Computed values

TaC in P63mc, (10-10) surface, 11.8 Å film by PET-OMat-S (machine-learned potential) -> surface energy 1.8 J/m2; vs measured: TaC (phase not stated): mean surface energy 1.29 J/m² (1373 K)
fluorite-type AuIn2, (110) face, 11.6 Å thick by LDA (VWN) (remark: doubtful) -> density of states within about 0.2 eV of the Fermi level 0.404 states/eV per atom
Bi2SSeTe in R3m by PBE+D3(BJ) -> lattice constant a 4.171 Å, lattice constant c 28.66 Å, density 7.572 g/cm³, mean distance to the nearest neighbour 2.948 Å, mean spacing of the layers 9.555 Å
Zn6WTeN8 in Pm by PET-OMat-S (machine-learned potential) -> bulk modulus 133 GPa